Simulation summary

compound  symmetry  theory  result
CuCoSc3  No. 69  r2SCAN meta-GGA  B 81.1 GPa
Ga5InZn  No. 123  r2SCAN meta-GGA  zinc electric field gradient (Vzz) -0.46 ×10²¹ V/m²; EFG asymmetry (Zn) 0.00; Zn NQCC (absolute value) 1.37 MHz; highest pure quadrupole resonance frequency of zinc 0.411 MHz; indium electric field gradient (Vzz) 3.39 ×10²¹ V/m²; EFG asymmetry (In) 0.00